Computed values

DFT (PBEsol) gives a neutral Ag monovacancy (VAg) in ScPdAuAg (No. 119) (32-atom cell, from the pure elements) a formation energy of 1.1 eV.
DFT (PBEsol) predicts that Ge substituting for C (GeC) in Ti3C2Si MAX phase (1 in 16) has a substitution energy of 3.9 eV.
PET-MAD-S 1.6 (machine-learned potential) gives Ca3Zn4 (No. 71) a formation energy of -0.3 eV per atom.
r²SCAN+D3(BJ)-ATM gives the (1 0 0) facet of Ca2Mg5Y (No. 139) (8.0 Å film) (remark: doubtful) a density of states within about 0.2 eV of the Fermi level of 0.718 states/eV per atom.
TPSS predicts that a neutral Si interstitial (Si_i) in ordered Ge0.4Si0.6 (No. 119) (30-atom cell, Ge-rich) (remark: doubtful: it includes the strain energy of another functional's geometry) has a formation energy of 3.5 eV.
PBEsol+DMFT gives Ca3Cu2Mn2Sb4 (P-3m1) a largest lasting moment of a d shell in the paramagnet of 3.849 μB and a largest instantaneous moment of a d shell of 3.944 μB.
r²SCAN+SOC gives the (11-20) surface of YScAl2N4 (R3m) (7.8 Å film) a surface energy of 2.2 J/m².
r2SCAN meta-GGA gives neutral C in an interstitial position (C_i) in Cu6ZnAl (No. 187) (24-atom cell) a largest shift of a host atom of 0.119 Å.
DFT (PBEsol) predicts that the (0 1 0) facet of Au3Sb2 (No. 55) (4.2 Å film) (remark: doubtful) has a density of states within about 0.2 eV of the Fermi level of 0.318 states/eV per atom.
mBEEF predicts that TaV2Fe3 (No. 123) (remark: doubtful: it includes the strain energy of another functional's geometry) has a formation energy of -0.1 eV per atom.
r2SCAN meta-GGA predicts that Cr substituting for vanadium (Cr_V) in TiV2Si6 (No. 21) (1 in 8) has a substitution energy of 0.9 eV.
r2SCAN meta-GGA gives the (11-20) facet of Ta2RuCoSi2 (No. 166) (3.9 Å film) a density of states within about 0.2 eV of the Fermi level of 0.968 states/eV per atom.
DFT (PBEsol) gives the (11-20) facet of ordered In0.6Al0.4Sb (No. 160) (6.8 Å film) an electron affinity of 4.7 eV.
HSE06 hybrid DFT gives Nb3B2 (No. 127) a calculated band gap of 0.0 eV. In the lab, it shows a band gap of 0 eV (metallic, no gap).
r2SCAN meta-GGA predicts that ScRuIn (P-62m) has a calculated band gap of 0.0 eV.
mBEEF gives Ca2In3 (Fdd2) a density of states within about 0.4 eV of the Fermi level of 0.449 states/eV per atom.
HSE06 hybrid DFT gives I substituting for Br (IBr) in a sheet of NbS2Br2 (1 in 12) a substitution energy of 0.5 eV.
DFT (PBEsol) predicts that a neutral H interstitial in Ag2Te2Se (P-1) (30-atom cell) has a largest shift of a host atom of 1.417 Å.
DFT (PBEsol) predicts that a (110) surface slab of Zr3Ti2Zn (about 9 Å thick, with V for the outermost Ti) has a mean distance to the nearest neighbour of 2.778 Å, a height between the outermost atoms of 6.540 Å and a distance from a replaced site to the nearest atom of the rest of the film of 2.701 Å.
DFT (PBEsol) gives a neutral Ag monovacancy (VAg) in AgAu3Sn (No. 15) (30-atom cell) a density of states within about 0.4 eV of the Fermi level of 0.300 states/eV per atom.
DFT (PBEsol) gives Zn substituting for Ga (ZnGa) (next to 12 Fe and 2 Ga) in Fe13Ga3 (No. 38) (1 in 6) a substitution energy of 0.6 eV.
r²SCAN+D3(BJ)-ATM predicts that the (100) surface of LaPdGe2Si (I4mm) (4.4 Å film) has a work function of 4.2 eV.
DFT (PBEsol) predicts that a neutral P-on-In antisite (PIn) in InGa2P3 (No. 3) (24-atom cell, from the pure elements) has a formation energy of 2.0 eV.
HSE06 hybrid DFT gives the (100) surface of PdCuIn4 (I422) (13.2 Å film) a work function of 4.1 eV.